Calculated properties

According to r2SCAN, scheelite-type YVO4 [I41/a] (-1% uniaxial strain along [001]) has a computed band gap of 3.17 eV. As measured, unstrained YVO4 (I41/amd) has a band gap of 3.8 eV.

At the DD-r²SCANH+SOC level, Zn2Cd3S3Te2 [C2] shows a computed band gap of 2.15 eV.